{"formula": "GaP (F-43m) with Mg on 6.25% of the Ga sites (1.5×10²¹ cm⁻³)", "case": "periodic array of neutral dopants, at the undoped r2SCAN lattice, no spin-orbit coupling", "xc": "r2SCAN", "remark": "not checked against measurements", "calculated intrinsic band gap of the host material [eV]": 1.848}
{"formula": "P-substituted ZnSe (F-43m, 1.56% P occupancy on the Se site, 3.4×10²⁰ cm⁻³)", "case": "periodic array of neutral dopants, at the undoped r2SCAN lattice, no spin-orbit coupling", "xc": "LAK on r2SCAN geometries", "remark": "not checked against measurements", "calculated intrinsic band gap of the host material [eV]": 2.322}
{"formula": "2H-WS2 (P63/mmc) containing 2.3×10²¹ cm⁻³ substitutional F_S defects (6.25% of S sites)", "case": "bulk layered crystal, periodic array of neutral dopants, at the undoped r2SCAN+rVV10 lattice, site symmetry m, no spin-orbit coupling", "xc": "r2SCAN on r2SCAN+rVV10 geometries", "remark": "not checked against measurements", "calculated intrinsic band gap of the host material [eV]": 1.149}